First-principles data

At the r²SCAN level, Pb3ZnSTe3 (R3m) (on the lattice of Cd3ZnSTe3) (remark: doubtful: a control may not isolate what it is meant to, or may not be quite as described) shows a mean distance to the nearest neighbour of 2.771 Å and a mean distance from the Pb site to its 4 nearest neighbours of 2.956 Å.